Simulation summary

formula  symmetry  system  functional  remark  result  measured
triclinic Y2Bi12PtRuO24  No. 1  -  HSE06 hybrid DFT  -  theoretical least direct gap 1.67 eV; theoretical band gap with spin-orbit coupling 1.52 eV  -
cubic BaYPt4  No. 216  -  r2SCAN meta-GGA  -  volume 19.9 Å³ per atom  -
Ca2BiSbO6  R3  -  HSE06 hybrid DFT  -  theoretical least direct gap 4.01 eV; theoretical band gap with spin-orbit coupling 3.61 eV  -
Y2Pd6B  R-3m  -  DFT (PBEsol)  -  bulk modulus 156 GPa  -
tetragonal Cu2MgSiS4  No. 121  -  r²SCAN+rVV10  -  theoretical least direct gap 2.13 eV  Cu2MgSiS4 (orthorhombic, Pmn21): band gap 3.2 eV
Ag3InF6  R-3  -  r²SCAN+rVV10  -  density-of-states mass of the electrons 0.52 mₑ; density-of-states mass of the holes 27.43 mₑ; electrons' least distance to the next band, among the states near their edge 2.46 eV; electron mass in the lightest direction 0.42 mₑ; electron mass in the heaviest direction 0.59 mₑ; distance from the electrons' edge to the other spin's 0.00 eV  -
tetragonal K2HgSnS4  No. 121  Au_Hg  the study of a defect (r²SCAN+rVV10, against HSE06's band edges)  -  defect's formation energy in mid-gap, under the growth that favours it 0.71 eV  -
monoclinic CaTa2F12  No. 4  -  r²SCAN+rVV10  -  density 4.91 g/cm³; energy above competing phases 7 meV/atom; cohesive energy 5.65 eV/atom  -
tetragonal YPaO4  No. 141  -  r2SCAN meta-GGA  -  bulk modulus 210 GPa  -
tetragonal Mg5Bi2Se2(112) surface  No. 122  -  r²SCAN+rVV10  perhaps lowered by a distortion  surface energy 0.59 J/m²  -
Co3Sn2S2  R-3m  -  r2SCAN meta-GGA  -  energy of formation -0.29 eV per atom  -
monoclinic Li31MnO8SCl15  No. 8  -  r2SCAN meta-GGA  -  volume 13.4 Å³ per atom  -